DFT results

Q: What does EAM (force field) give for trigonal CoPt (space group P-3m1)?
A: The compression modulus is 230 GPa.

Q: What does MACE-MPA-0 (machine-learned potential) give for monoclinic CrPtNi3 (space group C2/m)?
A: The compression modulus is 205 GPa.

Task: estimate the PET-OMat-S (machine-learned potential) result for orthorhombic Zr2Ta6Rh (space group Immm).
Answer: compression modulus 159 GPa

Q: What does GGA-PBEsol give for monoclinic Ba2Y2LiCuSe6 (space group Pm)?
A: The compression modulus is 47 GPa.

Q: What does GGA-PBEsol give for triclinic SnGe3STe2Se (space group P1)?
A: The compression modulus is 45 GPa.

Task: estimate the PET-OMat-S+D3(BJ) (machine-learned potential) result for Ga4Ge4TeS3 (space group Pm).
Answer: compression modulus 33 GPa

Q: What does GGA-PBEsol give for cubic Cs3CoH6 (space group Fm-3m)?
A: The compression modulus is 24 GPa.

Task: estimate the GGA-PBEsol result for tetragonal TiNi2Al5 (space group I4/mmm).
Answer: compression modulus 132 GPa

Q: What does PET-OMat-S (machine-learned potential) give for rhombohedral Cs3Rb2CuBiSb (space group R3m)?
A: The compression modulus is 12 GPa.

Q: What does GGA-PBEsol give for tetragonal MgCd3Sc6Ag2 (space group I4mm)?
A: The compression modulus is 75 GPa.

Task: estimate the PET-OMat-S (machine-learned potential) result for monoclinic Li3Nb2VCo3Al3 (space group Cc).
Answer: compression modulus 120 GPa

Task: estimate the PET-OMAD-S (machine-learned potential) result for Mg2Hg2TeSe3 (space group Pm).
Answer: compression modulus 44 GPa

Q: What does GFN1-xTB (tight binding) give for Ti4C3Bi (space group P63/mmc)?
A: The compression modulus is 168 GPa.

Q: What does r²SCAN give for orthorhombic CsRb3Pd2H4 (space group Amm2)?
A: The compression modulus is 16 GPa.

Task: estimate the GGA-PBEsol result for Ba3SiGe2O9 (space group R-3m).
Answer: compression modulus 130 GPa

Q: What does GGA-PBEsol give for tetragonal HfTi3In2Al2 (space group I4mm)?
A: The compression modulus is 114 GPa.

Task: estimate the HSE result for monoclinic Na2Li2MgZnTe4 (space group Cm).
Answer: compression modulus 25 GPa

Q: What does SevenNet-0 (machine-learned potential) give for tetragonal Y2RhAl4Ge2 (space group I4/mmm)?
A: The compression modulus is 88 GPa.

Q: What does MACE-MPA-0 (machine-learned potential) give for hexagonal Nb2W5C2N5 (space group P-6m2)?
A: The compression modulus is 391 GPa.

Q: What does PET-MAD-S 1.6 (machine-learned potential) give for Cs2Po5 (space group C2/m)?
A: The compression modulus is 19 GPa.

Task: estimate the EAM (force field) result for tetragonal NiPt5Al2 (space group I4/mmm).
Answer: compression modulus 233 GPa

Task: estimate the GGA-PBEsol result for trigonal CaMgCu2P2 (space group P-3m1).
Answer: compression modulus 85 GPa

Task: estimate the HISS result for rhombohedral FrYS2 (space group R-3m).
Answer: compression modulus 47 GPa

Q: What does EAM (force field) give for Co2PdNi6 (space group C2/m)?
A: The compression modulus is 174 GPa.

Q: What does DFT-LDA give for rhombohedral Ga2S2Te (space group R-3m)?
A: The compression modulus is 48 GPa.

Q: What does MACE-MPA-0 (machine-learned potential) give for Mn2Te3 (space group P63/mcm)?
A: The compression modulus is 37 GPa.

Q: What does MACE-MPA-0 (machine-learned potential) give for trigonal V2Ru (space group P-3m1)?
A: The compression modulus is 246 GPa.

Q: What does MEAM (force field) give for tetragonal Ti3Co2 (space group P4/mmm)?
A: The compression modulus is 154 GPa.

Task: estimate the MACE-MPA-0 (machine-learned potential) result for tetragonal BaMg6Al2 (space group P4/mmm).
Answer: compression modulus 39 GPa

Q: What does PET-OMAD-S+D3(BJ) (machine-learned potential) give for orthorhombic CsNa2Bi (space group Pmmn) (remark: doubtful: it relaxed to a cell whose proportions differ from the given one's by over 8%)?
A: The compression modulus is 14 GPa.

Q: What does r²SCAN give for Ir4MgZnAl2 (space group I4/mmm)?
A: The compression modulus is 222 GPa.

Task: estimate the r²SCAN result for orthorhombic BeHg2S3 (space group Cmc21).
Answer: compression modulus 70 GPa